We ran ωB97M-V//r2SCAN+rVV10 on the reaction O-H* + O-SnBr3* → (O)2SnBr2* + HBr (later ligand exchange; following O-H* + SnBr4 → O-SnBr3* + HBr; the grafted Sn is bonded to one O of the surface) on amorphous SiO₂ with an areal OH density of 4.1 groups/nm² (A = 1.45 nm² per surface cell) (remark: r2SCAN+rVV10 missed its lab check on barriers; one patch of a glass that a learned potential made) and found that its activation barrier is 1.36 eV, its reverse barrier (from the adsorbed products) is 0.48 eV and its overall barrier (largest rise from any state to a later one, desorption included) is 1.36 eV.